Computed values

CCSD(T)//PBE0-D3(BJ) predicts that the gas-phase reaction Sc(OtBu)3 + H2O → Sc(OH)(OtBu)2 + tBuOH (remark: not checked against measurements) has an enthalpy of reaction at 298 K of 15.3 kJ/mol.